Au2CuGe3 (space group P-3m1), +0.75% biaxial strain in the (0001) plane by DFT (PBE) => strain normal to the (0001) plane -0.577 %
Hf3ZrS4Se4 (space group P3m1), +2.4% biaxial strain in the (0001) plane, other dimensions held by PET-OMat-S+D3(BJ) (machine-learned potential) => energy relative to the unstrained cell 12.42 meV/atom, mean in-plane stress, positive in tension 3.392 GPa
O6TeW (space group R-3, No. 148), under biaxial strain of +3% in the (0001) plane, other dimensions fixed by HSE06@PBE => theoretical band gap 2.76 eV
In2Ga2N3Sb (space group P3m1) by rev-vdW-DF2 => lattice constant a 3.294 Å, lattice constant c 14.70 Å, density 6.405 g/cm³, mean distance to the nearest neighbour 2.133 Å